formula & symmetry & case & theory & ⁶⁹Ga nuclear quadrupole coupling eQV_zz/h [MHz] & Voronoi spin population of the atom [electrons] \\
\hline
wurtzite GaN & P6₃mc & magnesium on the gallium site adjacent to fluorine at an interstitial site, charge -1, spin 1/2, about Cs symmetry, nucleus: Ga with 4 N at 1.89 to 1.96 Å, 1.89 Å from the atom with the most spin & DD-PBE0 on HSE06 geometries & 18.8 & -0.001 \\